{"formula": "NiTi", "sg": "Pnma, no. 62", "case": "(0 1 0) slab, 8.1 Å film", "xc": "mBEEF", "remark": "doubtful: it includes the strain energy of another functional's geometry", "surface energy [J m-2]": 2.3}
{"formula": "YB", "sg": "R-3m, no. 166", "case": "Cl_B, 1 in 14", "xc": "r2SCAN+SOC", "remark": "doubtful: it includes the strain energy of another functional's geometry", "energy of substitution [eV]": 0.6}
{"formula": "TaNb5V2C4", "sg": "Pm, no. 6", "case": "Ta_Nb^0 (site 1 of 5), 24-atom cell, from the pure elements", "xc": "MACE-MPA-0 (machine-learned potential)", "ΔEf [eV]": -0.2}
{"formula": "CaMg2CdTe3Se", "sg": "Immm, no. 71", "xc": "DFT (r2SCAN)", "ΔHf [eV per atom]": -1.1}
{"formula": "PtNi2Ga", "sg": "I-4m2", "case": "(100) surface, 5.6 Å film", "xc": "DFT (r2SCAN)", "work function [eV]": 4.9}
{"formula": "Pd5AgZn4", "sg": "P4/mmm, no. 123", "case": "(1 0 1) slab, 11.4 Å film", "xc": "HSEsol", "remark": "doubtful", "work function [eV]": 4.1}
{"formula": "CrO2F2", "sg": "P21/c", "case": "Nb substituting for Cr, 1 in 8", "xc": "DFT (r2SCAN)", "remark": "doubtful: it includes the strain energy of another functional's geometry", "energy of substitution [eV]": -1.5}
{"formula": "In5N4P", "sg": "R3m, no. 160", "case": "(11-20) slab, 3.6 Å film", "xc": "DFT-LDA", "conduction band minimum below the vacuum level [eV]": 4.2}
{"formula": "In2Ga2BAs5", "sg": "I-4m2", "case": "(100) surface, 7.9 Å film", "xc": "hybrid DFT (HSE06)", "calculated min. direct gap [eV]": 0.923}
{"formula": "PdAu4Al", "sg": "Amm2", "xc": "r2SCAN-L", "DOS within ~0.4 eV of EF [states/eV per atom]": 0.332}
{"formula": "Zr3RhGa5", "sg": "P31m", "case": "neutral Zr vacancy, 27-atom cell, from the pure elements", "xc": "PET-OMAD-S (machine-learned potential)", "ΔEf [eV]": 2.7}
{"formula": "ZrSnPtS6", "sg": "P3m1, no. 156", "xc": "HSE06+D3(BJ)", "calculated widest gap in the density of states around EF [eV]": 1.025, "calculated energy gap between occupied and unoccupied states [eV]": 1.025}
{"formula": "Mg3Zn5S3O2SeTe2", "sg": "Pmm2, no. 25", "xc": "DFT (PBEsol)", "calculated E_gap [eV]": 0.0}
{"formula": "TiTaSn4", "sg": "I4/mcm, no. 140", "case": "Nb_Ti, 1 in 4", "xc": "DFT (r2SCAN)", "unit cell dimension a [Å]": 6.922, "c-axis lattice parameter [Å]": 11.31, "mean dopant-site bond length (CN = 10) [Å]": 2.979, "volumetric strain based on volume per atom [%]": 0.090}
{"formula": "TiVO4", "sg": "P21/m, no. 11", "xc": "LDA+U", "calculated E_gap [eV]": 1.1}
{"formula": "LaRhAgGa2", "sg": "P4/nmm", "xc": "DFT (r2SCAN)", "ΔHf [eV per atom]": -0.6}
{"formula": "Ca4YIn5", "sg": "P4/mmm, no. 123", "case": "(1 1 0) slab, 8.0 Å film", "xc": "DFT (r2SCAN)", "remark": "doubtful", "DOS within ~0.2 eV of EF [states/eV per atom]": 0.709}
{"formula": "Ti6Sn2O", "sg": "Fm-3m, no. 225", "case": "(1 1 1) slab, 19.1 Å film", "xc": "DFT-LDA", "DOS within ~0.2 eV of EF [states/eV per atom]": 1.287}
{"formula": "Hf2Zr2TaS10", "sg": "P-3m1", "case": "neutral O interstitial, 45-atom cell", "xc": "DFT-LDA", "DOS within ~0.4 eV of EF [states/eV per atom]": 0.199}
{"formula": "TiSnO4", "sg": "I41md, no. 109", "xc": "DFT (PBEsol)", "calculated E_gap [eV]": 1.7}
{"formula": "Pt3In2", "sg": "P63/mmc", "case": "Ge substituting for In (site 1 of 3), 1 in 16", "xc": "optB88-vdW", "DOS within ~0.4 eV of EF [states/eV per atom]": 0.226}
{"formula": "WV2IrO8", "sg": "Imm2, no. 44", "case": "(1 0 0) slab, 9.8 Å film", "xc": "vdW-DF-C09", "work function [eV]": 5.1}
{"formula": "H4MnPO5F", "sg": "P-1, no. 2", "case": "V_H^0 (site 2 of 4), 24-atom cell", "xc": "hybrid DFT (HSE06)", "calculated energy gap between occupied and unoccupied states [eV]": 2.485, "net μ_spin per cell [μB]": 9, "maximum local spin moment [μB]": 4.439}
{"formula": "La2OSe2", "sg": "Cmc21, no. 36", "xc": "DFT (PBEsol)", "unit cell dimension a [Å]": 4.154, "unit-cell edge length b [Å]": 15.62, "c-axis lattice parameter [Å]": 7.480, "crystallographic density Dx [g cm⁻³]": 6.183, "⟨dNN⟩ [Å]": 2.621, "shortest interatomic distance [Å]": 2.348}